DFT results

At the DD-PBE0 level, a-In-Ga-Zn-O (In:Ga:Zn = 5:1:6) containing an H_i defect (N = 162 atoms, sample 2, EF − E_CBM = 0, with respect to ½H2) (remark: a learned potential made the glass; not checked against measurements; includes a lasting rearrangement of the glass) shows a formation energy of a hydroxyl with two nearby trapped electrons at the most stable site in charge state -1 of -0.41 eV.
At the hybrid DFT (HSE06) level, interstitial H in amorphous In-Si oxide (In:Si = 14:1) (mean over samples, Fermi level at the conduction band minimum, against ½H2) (remark: a learned potential made the glass; not checked against measurements) shows a formation energy at the most stable site in charge state +1 of -1.54 eV and a formation energy at the energetically preferred site for net charge -1, taking only the hydride form for the -1 state of 1.16 eV.
At the hybrid DFT (HSE06) level, a-In-Sn-Zn-O (In:Sn:Zn = 4:1:1) containing an H_i defect (N = 150 atoms, sample 5, EF − E_CBM = 0, with respect to ½H2) (remark: a learned potential made the glass; not checked against measurements) shows a formation energy at the most stable site in charge state +1 of -1.69 eV and a formation energy at the energetically preferred site for net charge -1, taking only the hydride form for the -1 state of 1.01 eV.
According to DD-PBE0, O-site vacancy in 1:2 Ga:Zn amorphous oxide (cation atomic ratio) (N = 156 atoms, sample 3, EF − E_CBM = 0, with respect to ½O2) (remark: a learned potential made the glass; not checked against measurements; corrected for the glass's own relaxation) has a formation energy at the most stable site in charge state +2 of 4.37 eV.
According to DD-PBE0, H interstitial in amorphous In-Sn-O (In:Sn = 5:1) (N = 155 atoms, sample 2, EF − E_CBM = 0, with respect to ½H2) (remark: a learned potential made the glass; not checked against measurements) has a formation energy at the energetically preferred site for net charge -1, taking only the hydride form for the -1 state of 0.63 eV.
According to DD-PBE0, H interstitial in amorphous In-Sn-O (In:Sn = 9:1) (N = 153 atoms, sample 3, EF − E_CBM = 0, with respect to ½H2) (remark: a learned potential made the glass; not checked against measurements) has a formation energy at the most stable site in charge state +1 of -1.22 eV and a formation energy at the energetically preferred site for net charge -1, taking only the hydride form for the -1 state of 0.96 eV.
According to DFT (r2SCAN), a-In-Ga-Mg-O (In:Ga:Mg = 1:1:1) containing an H_i defect (N = 154 atoms, sample 4, EF − E_CBM = 0, with respect to ½H2) (remark: a learned potential made the glass; not checked against measurements) has a formation energy at the most stable site in charge state +1 of -0.95 eV, a formation energy at the energetically preferred site for net charge -1, taking only the hydride form for the -1 state of 0.54 eV and a formation energy of a hydroxyl with two nearby trapped electrons at the most stable site in charge state -1 of -0.10 eV.
According to HISS, interstitial H in amorphous InGaZnO4 of low density (5.24 g/cm³) (168-atom sample no. 1, Fermi level at the conduction band minimum, against ½H2) (remark: a learned potential made the glass; not checked against measurements) has a formation energy at the most stable site in charge state +1 of -0.41 eV.
At the HSE06 (relaxed in HSE06) level, a-In-Ga-Zn-O (In:Ga:Zn = 4:2:3) containing an H_i defect (N = 168 atoms, sample 2, EF − E_CBM = 0, with respect to ½H2) (remark: a learned potential made the glass; not checked against measurements; includes a lasting rearrangement of the glass) shows a formation energy of a hydroxyl with two nearby trapped electrons at the most stable site in charge state -1 of 0.27 eV.
At the hybrid DFT (HSE06) level, a-In-Ga-Zn-O (In:Ga:Zn = 10:1:1) containing an H_i defect (N = 177 atoms, sample 7, EF − E_CBM = 0, with respect to ½H2) (remark: a learned potential made the glass; not checked against measurements) shows a formation energy at the most stable site in charge state +1 of -1.59 eV.
At the DD-PBE0 level, H interstitial in amorphous Ga-Zn-O (Ga:Zn = 2:1) (N = 168 atoms, sample 2, EF − E_CBM = 0, with respect to ½H2) (remark: a learned potential made the glass; not checked against measurements) shows a formation energy at the most stable site in charge state +1 of 0.00 eV.
At the hybrid DFT (HSE06) level, H interstitial in amorphous Sn-Zn-O (Sn:Zn = 1:1) (N = 155 atoms, sample 6, EF − E_CBM = 0, with respect to ½H2) (remark: a learned potential made the glass; not checked against measurements; includes a lasting rearrangement of the glass) shows a formation energy of a hydroxyl with two nearby trapped electrons at the most stable site in charge state -1 of 0.75 eV.